{"formula": "hydroxylated h-La2O3(0001) (10.0 OH nm⁻²)", "case": "band of the O-H stretch of weakly hydrogen-bonded OH bonded to Hf and two La (one mode per cell) at the reacting site before the step O-H* + O-HfCl3* → (O)2HfCl2* + HCl (earlier: HfCl4 binds at O-H and loses Cl as HCl), supercell cross-section 1.2 nm²", "xc": "PBEsol", "remark": "not checked against measurements; one of several forms of this termination; rough, from few k-points", "sum of the two in-plane components of the infrared intensity per cell [km/mol]": 16}
{"formula": "Ru(0001) with no preadsorbed species", "case": "band of the skeletal bend at C bonded to O, two Ru and W (mixed with the W-C stretch of C bonded to O and W; the 2nd highest in wavenumber of 3 such; one mode per cell) at the reacting site after the step W(CO)6 → W(CO)5* + CO*, supercell cross-section 1.0 nm²", "xc": "rev-vdW-DF2", "remark": "not checked against measurements; the product may have lower forms", "out-of-plane IR intensity per cell [km/mol]": 0.4}
{"formula": "(0001)-oriented β-Si3N4 with 6.0 NH2 and 6.0 NH surface species per nm²", "case": "band of the C-C stretch of CH2 bonded to C and Ru (mixed with the umbrella of CH3 bonded to C; scissor of CH2 bonded to C and Ru; the higher in wavenumber of 2 such; one mode per cell) at the reacting site after the step Ru(dmbd)(CO)3 → Ru(dmbd)(CO)2* + CO (dmbd = 2,3-dimethylbutadiene), supercell cross-section 1.5 nm²", "xc": "PBEsol", "remark": "not checked against measurements; the product may have lower forms", "out-of-plane IR intensity per cell [km/mol]": 1.0}
{"formula": "AlN(10-10), with one NH2 on each top Al and one H on each top N", "case": "band of the C-C stretch of CH3 bonded to C (mixed with the rock of CH3 bonded to C; the higher in wavenumber of 2 such; 2 modes per cell) at the reacting site after the step N-H* + Hf(NEtMe)4 → N-Hf(NEtMe)3* + HNEtMe, 0.9 nm² cell", "xc": "rev-vdW-DF2", "remark": "not checked against measurements; the product may have lower forms", "out-of-plane IR intensity per cell [km/mol]": 1.5}
{"formula": "Al2O3(0001) (α phase, bare surface)", "case": "band of the symmetric Si-C stretch of CH3 bonded to Si (mixed with the Al-O stretch of O bonded to three Al and Si; one mode per cell) at the reacting site after the step SiMe3(NMe2) → SiMe3* + NMe2*, supercell cross-section 1.4 nm²", "xc": "PBEsol", "remark": "not checked against measurements; other bonds also changed, which the equation doesn't show; the product may have lower forms", "out-of-plane IR intensity per cell [km/mol]": 3.6}
{"formula": "amorphous InGaZnO4 with a surface OH density of 6.9 nm⁻²", "case": "band of the umbrella of CH3 bonded to C (3 modes per cell) at the reacting site before the step O-H* + O-SiH2(NHtBu)* → (O)2SiH2* + tBuNH2 (earlier: SiH2(NHtBu)2 binds at O-H and loses NHtBu as tBuNH2), supercell cross-section 1.2 nm²", "xc": "rev-vdW-DF2", "remark": "not checked against measurements; one small patch, and a learned potential made the glass", "out-of-plane IR intensity per cell [km/mol]": 11}
{"formula": "otherwise H-passivated (110) surface of Si", "case": "band of the rock of SiH3 bonded to Si (2 modes per cell) at the reacting site after the step Si2H6(g) → Si2H5* + H* (at two bonded surface atoms (bare Si and bare Ge)), supercell cross-section 1.3 nm²", "xc": "r²SCAN+rVV10", "remark": "not checked against measurements; the product may have lower forms", "out-of-plane IR intensity per cell [km/mol]": 9.8}
{"formula": "amorphous SiO2 with a surface OH density of 4.1 nm⁻²", "case": "band of the symmetric N-C stretch of CH3 bonded to N (one mode per cell) at the reacting site before the step O-H* + (O)2Hf(C5H5)(NMe2)* → (O)3Hf(C5H5)* + HNMe2 (earlier: HfCp(NMe2)3 binds at O-H and loses NMe2 as HNMe2, then the grafted group loses NMe2 as HNMe2 to another O-H), supercell cross-section 1.5 nm²", "xc": "rev-vdW-DF2", "remark": "not checked against measurements; one small patch, and a learned potential made the glass", "out-of-plane IR intensity per cell [km/mol]": 4.8}